Simulation summary

Compound, Symmetry, System, Functional, Remark, Result
GeF4, I-43m, at 3 GPa, r2SCAN+D3(BJ), without LO-TO splitting, highest zone-center phonon 761 cm-1
orthorhombic Bi3 O4 S4 Sb1, "Amm2, orthorhombic", -, MACE-MPA-0 (machine-learned potential), -, shear modulus (Hill average) 25.21 GPa; Young's modulus (Hill average) 69.09 GPa; highest zone-centre vibration of the computed cell 540.9 cm⁻¹; Poisson's ratio (Hill average) 0.371; longitudinal speed of sound in a polycrystal 4.190 km/s; transverse speed of sound in a polycrystal 1.900 km/s
SnGe7C2, I-4m2, -, r2SCAN+D3(BJ), -, density of states within about 0.2 eV of the Fermi level 0.165 states/eV per atom
hexagonal Br2 I1 Na1, "P6_3/mmc, hexagonal", -, LDA, without LO-TO splitting, highest zone-center phonon 218 cm-1
Cs2SrPb2Se4, C2/m, -0.5% biaxial strain in the (001) plane, PBEsol, without LO-TO splitting, highest zone-center phonon 176 cm-1
tetragonal Bi1 Ga2 Sr1, "P4/mmm, tetragonal", -, HSE06, doubtful, mean Fermi velocity 6.211 10⁵ m/s
BeCu2SnS4, I-4, -, PBEsol, -, calculated band gap 0.56 eV
orthorhombic Co2 Mn1 Y2, "Immm, orthorhombic", -, HSE06, doubtful; without LO-TO splitting, highest zone-center phonon 241 cm-1